Q: What does LDA+SOC give for CuAuLi₈ (I4₁/a, #88) (under biaxial strain of -1% in the (001) plane)?
A: The volume is 14 Å³/atom.

Q: What does MACE-MPA-0 (machine-learned potential) give for NaCaIrH₆ (P4/nmm, #129)?
A: The energy of formation is -0.6 eV/atom.